Crystal	Symmetry	System	Theory	Change in total cell magnetisation on addition of one helium atom [μB]
KLaZr7O16	R3	interstitial He	r²SCAN	0.00
titanium lead carbide (Ti9Pb2C6)	P-31m	He at an interstitial site	r²SCAN	0.00